Calculated properties

BaHgSn (space group Pnma, #62) by r2SCAN => net magnetic moment μ 0.0 μB per atom
K3CoO2(O2) (space group Pmmm) by HSE06 => net magnetic moment μ 0.2 μB per atom
ordered HgPdSe₁.₅S₀.₅ (space group P1, #1) by vdW-DF-cx => net magnetic moment μ 0.0 μB per atom
NbO₂F (space group Amm2, #38) by r²SCAN+D4 => net magnetic moment μ 0.0 μB per atom
Li₁₃Co₆RuO₂₀ (space group P1, #1) by r²SCAN+U => net magnetic moment μ 0.0 μB per atom
Na₂Pd₃Tl (space group P6/mmm, #191) by r2SCAN => net magnetic moment μ 0.0 μB per atom
(Br2O)(Cl2O) (space group Imma) by rev-vdW-DF2 => net magnetic moment μ 0.0 μB per atom
NaSn2As2 (space group R-3m) by r²SCAN+rVV10 => net magnetic moment μ 0.0 μB per atom
Pa3Pt2CuP3 (space group P-6m2) by r2SCAN => net magnetic moment μ 0.1 μB per atom
I₂O₃ (space group Cmcm, #63) by r²SCAN+rVV10 => net magnetic moment μ 0.0 μB per atom
Ba₂LaTaO₆ (space group Fm-3m, #225) by PBEsol => net magnetic moment μ 0.0 μB per atom
CaCu₄In (space group F-43m, #216) by r2SCAN => net magnetic moment μ 0.0 μB per atom
LiCoSe₂ (space group P-3m1, #164) by r²SCAN+rVV10 => net magnetic moment μ 0.0 μB per atom
ZrCI (space group C2/m, #12) by r²SCAN+rVV10 => net magnetic moment μ 0.0 μB per atom
Sc₂RuAl (space group P4/mmm, #123) by PBE => net magnetic moment μ 0.0 μB per atom
AgBiTe₂ (space group R-3m, #166) by r²SCAN+rVV10 => net magnetic moment μ 0.0 μB per atom
WOF₄ (space group I4, #79) by r²SCAN+rVV10 => net magnetic moment μ 0.0 μB per atom
ω-Zr (space group P6/mmm) by r2SCAN => net magnetic moment μ 0.0 μB per atom
CsSrYBr₆ (space group Pc, #7) by r²SCAN+rVV10 => net magnetic moment μ 0.0 μB per atom
CsCuCl₃ (space group P4/m, #83) by r²SCAN+rVV10 => net magnetic moment μ 0.0 μB per atom
RbCuZrSe₃ (space group Cmcm, #63) by PBE => net magnetic moment μ 0.0 μB per atom
Li₃Sc₄Pt₄Si₄ (space group P-43m, #215) by r2SCAN => net magnetic moment μ 0.0 μB per atom
NaSbSe₂ (space group C2/c, #15) by PBE => net magnetic moment μ 0.0 μB per atom
FeCo₂Ir₂ (space group I4/mmm, #139) by r2SCAN => net magnetic moment μ 1.8 μB per atom